Simulation summary

Task: estimate the r2SCAN meta-GGA result for CdTe [F-43m] (in shear on (111) along [-1-12], other stresses relaxed) (remark: past the first instability in r2SCAN).
Answer: true shear stress at a shear strain of 28% 3.73 GPa, true shear stress at a shear strain of 31.5% 4.09 GPa, true shear stress at a shear strain of 35% 4.35 GPa, true shear stress at a shear strain of 38.5% 4.45 GPa, true shear stress at a shear strain of 40.2% 4.41 GPa and true shear stress at a shear strain of 42% 4.27 GPa

Q: What does DFT (PBEsol) give for the band of the O-H stretch of OH bonded to Hf and Si (one mode per cell) at the reacting site after the step O-HfBr3* + H2O → O-HfBr2(OH)* + HBr (earlier: HfBr4 binds at O-H and loses Br as HBr) on (101) surface of α-cristobalite SiO2 with 4.9 Q³ silanols/nm² (1.6 nm² cell) (remark: the product may have lower forms)?
A: The average length of the bonds undergoing the stretching vibration is 0.979 Å.

Task: estimate the HSE06 on r²SCAN geometries result for an O atom (bonded to 1 In and 2 Ga; 3.40 Å from the defect) at an O vacancy (charge 0; the missing O was bonded to 3 Ga; nearest metals Ga at 1.4 Å, Ga at 1.7 Å, Ga at 2.1 Å, Ga at 3.1 Å and Ga at 3.6 Å) in a-InGaO (In:Ga = 1:5) (remark: such values missed their lab check; a learned potential made the glass).
Answer: electric quadrupole coupling constant C_Q of the O-17 nucleus 5.45 MHz

Q: What does HSE06 hybrid DFT give for N on O's site next to a vacancy of Al in θ-Al2O3 [C2/m] (charge +3, spin 1/2, on the Al site with 4 O at a mean 1.77 Å and the O site with 3 Al at a mean 1.83 Å, about Cs symmetry, nucleus: O with 3 Al at 1.78 to 1.86 Å, 3.75 Å from the atom with the most spin)?
A: The isotropic part of the ¹⁷O hyperfine tensor is -6.14 MHz, the electron–nuclear dipolar coupling constant T for ¹⁷O (A∥ = A_iso + 2T) is -1.64 MHz, the e²qQ/h for ¹⁷O is 3.64 MHz, the electric field gradient asymmetry parameter is 0.16, the N↑ − N↓ in the atom's Voronoi cell is 0.009 electrons and the s contribution to the site's PAW-sphere spin magnetisation is 0.001 electrons.

Q: What does r²SCAN+rVV10 give for the reaction O-H* + GaCl3 → O-GaCl2* + HCl (first ligand exchange) on hydroxylated monoclinic HfO2(-111), with 2.3 terminal OH and 2.3 bridging OH per nm² (1.31 nm² cell) (remark: this method missed its lab check on barriers; a higher saddle may lie on the way)?
A: The energy barrier relative to the adsorbed reactants is 1.33 eV, the E(TS) − E(separated reactants) is -1.42 eV, the E_a,rev from an intermediate is 0.83 eV and the overall energy barrier including desorption (largest rise from any state to a subsequent one) is 1.44 eV.

Q: What does r2SCAN meta-GGA give for an O atom (bonded to 1 In and 2 Ga; 3.16 Å from the defect) at an O vacancy with one H 2.7 Å away (charge -1; as H on metal; the missing O was bonded to 1 Ga and 2 Zn; the metals nearest to the vacant site are Ga at 1.4 Å, Zn at 1.8 Å, Ga at 2.9 Å, Zn at 3.4 Å and Ga at 3.7 Å) in low-density a-InGaZnO4 (ρ = 5.53 g/cm³) (remark: not checked against measurements; a learned potential made the glass; metals trap two of the electrons, and in HSE06 such forms are almost never as stable as charge +1; without the cell's charged background, about 0.2 eV higher per unit of positive charge; with the core hole its sign may differ)?
A: The initial-state O 1s binding energy relative to the average for oxygen in the defect-free film is 0.12 eV and the O 1s BE shift (initial state only, same atom, defective minus pristine) is -0.07 eV.

Q: What does rev-vdW-DF2 give for the band of the antisymmetric deformation of SiH3 bonded to Ge (mixed with the antisymmetric deformation of SiH3 bonded to Si; 2 modes per cell) at the reacting site after the step Si2H6(g) → SiH3* + SiH3* (at the two atoms of one dimer (bare Si and bare Ge)) on otherwise H-covered Si(001)-2×1 (2.4 nm² cell) (remark: not checked against measurements; the product may have lower forms)?
A: The infrared intensity I_⊥ (per cell, field perpendicular to the surface plane) is 0.8 km/mol.

Task: estimate the RPBE//rev-vdW-DF2 result for the reaction Rh(acac)(cod)* → Rh(cod)* + acac* on Rh(111) precovered with 11.4 Al per nm² (1.57 nm² cell, acac: acetylacetonate, cod: 1,5-cyclooctadiene) (remark: the layer has a lower arrangement that the search missed; the search may have missed a lower arrangement of the layer; it binds differently on the clean surface; the clean surface's value is doubtful; the top lies below the separated reactants or products).
Answer: ΔΔE_TS (covered − clean, each vs. gas phase) -2.42 eV

Q: What does LAK on r²SCAN geometries give for an O atom (bonded to 1 Ga and 2 Zn; to 1 Ga and 3 Zn without the defect; 1.78 Å from the defect) at interstitial H (charge -1; as a hydroxyl; nearest metals Zn at 2.4 Å, Ga at 2.5 Å, Ga at 2.6 Å, Zn at 2.6 Å and Ga at 2.9 Å) in a-GaZnO (Ga:Zn = 1:1) (remark: such values missed their lab check; a learned potential made the glass; metals trap two of the electrons)?
A: The electric quadrupole coupling constant C_Q of the O-17 nucleus is -2.58 MHz.

Q: What does PBEsol on r²SCAN geometries give for platinum on a ruthenium site at a coherent twin boundary (CTB) on (10-11) in Ru (elemental ruthenium) [P6_3/mmc, No. 194] (remark: not checked against measurements; the reference site may not be converged)?
A: The E_seg at the tighter in-plane site of the fault, negative for binding is -0.017 eV and the E_seg at the most stable site near the fault, negative for binding is -0.047 eV.

Task: estimate the r2SCAN meta-GGA result for V_O+N near the interface of the HfO2/SiO2/Si(001) stack (0.1 Å into the amorphous SiO2 from interface 1, the upper (001) face of Si against SiO2) (remark: one site in one model; the same calculation in HSE06 missed its lab check).
Answer: trap energy E_T − E_V for the 0/-1 transition, referenced to the Si valence band 0.23 eV

Task: estimate the DFT (PBEsol) result for Co_4 cluster on the clean RuAl(110) surface (lowest heaped or upright form).
Answer: d_min(Co-Co) in the cluster 2.17 Å, closest contact with a surface Ru atom 2.33 Å, Σq_Bader over the cluster atoms -0.63 e, m_s of the cluster (Hirshfeld, net) 6.6 μ_B and E_adh (vs. isolated cluster at its as-adsorbed geometry, positive if bound) 9.32 eV